hafnium tungstate in P$\bar{3}$m1, no. 164, biaxial ε$_∥$ = +1.6%, (0001) plane | optB88-vdW (remark: doubtful: it relaxed to a cell whose proportions differ from the given one's by over 8%; without LO-TO splitting) | highest zone-center phonon: 1014 cm-1
ZrSe2 in R-3m, +0.75% biaxial strain in the (0001) plane | HSE06+D3 | lattice constant a: 3.805 Å | lattice constant c: 19.39 Å | density: 5.106 g/cm³ | mean distance to the nearest neighbour: 2.689 Å | shortest distance from Zr to its first shell of neighbours: 2.689 Å | longest distance from Zr to its first shell of neighbours: 2.689 Å [measured: unstrained ZrSe2 (hexagonal, P-3m1): density = 5.48 g/cm³]
YGaSe$_2$ in Pm, no. 6 | r2SCAN | volume: 22 Å³/atom
AgHg2LuSe2S2 in Cm | HSE06 | electron effective mass: 0.13 m_e
TaPt$_5$ in C2/m, no. 12, biaxial ε$_∥$ = +1.5%, (001) plane | MACE-MPA-0 (machine-learned potential) | volume: 16 Å³/atom
Mg$_4$IrPtAl$_2$ in P$\bar{6}$m2, no. 187 | HSE06 | density of states within about 0.2 eV of the Fermi level: 0.359 states/eV per atom
MgYRhCu in F$\bar{4}$3m, no. 216 | r2SCAN | density: 6.479 g/cm³ | mean distance to the nearest neighbour: 2.855 Å | lattice constant a: 6.594 Å | mean distance from the Rh site to its 8 nearest neighbours: 2.855 Å
Li$_3$YAs$_2$ in P$\bar{3}$m1, no. 164 | PBEsol | elastic constant C44: 50.29 GPa | Poisson's ratio (Hill average): 0.172 | longitudinal speed of sound in a polycrystal: 5.408 km/s | transverse speed of sound in a polycrystal: 3.404 km/s | elastic Debye temperature: 434.0 K
HfZrTi$_2$Ta$_4$Ge$_4$ in Amm2, no. 38, at p = 16 GPa | r2SCAN | lattice constant a: 5.260 Å | lattice constant b: 5.259 Å | lattice constant c: 14.17 Å | density: 11.69 g/cm³ | mean distance to the nearest neighbour: 2.618 Å | shortest distance from Ge to its first shell of neighbours: 2.599 Å
K$_2$ScH$_5$ in P4/mmm, no. 123 | PBEsol | elastic constant C13: 5.13 GPa | elastic constant C33: 62.08 GPa | elastic constant C44: 6.37 GPa | Poisson's ratio (Hill average): 0.252 | longitudinal speed of sound in a polycrystal: 4.412 km/s | transverse speed of sound in a polycrystal: 2.541 km/s
CuInSi$_2$O$_6$ in R32, no. 155 | PBEsol | volume: 9 Å³/atom
MgLu$_2$SiO$_6$ in R$\bar{3}$, no. 148 | r2SCAN (remark: doubtful: two programs disagree under PBEsol) | birefringence (extraordinary less ordinary index): -0.035
Pt$_4$S$_2$Se$_5$Te in P3m1, no. 156, biaxial ε$_∥$ = +1.5%, (0001) plane | LDA | density of states within about 0.4 eV of the Fermi level: 0.300 states/eV per atom
SrLi2O2 in I41/amd | r2SCAN+D4 | volume: 13 Å³/atom
Sc$_4$TiVNi$_6$ in C2/m, no. 12, at p = 5 GPa | r2SCAN+rVV10 | density of states within about 0.4 eV of the Fermi level: 0.732 states/eV per atom
EuAg$_3$Ga in I4mm, no. 107 | LDA (VWN) | theoretical band gap: 0.0 eV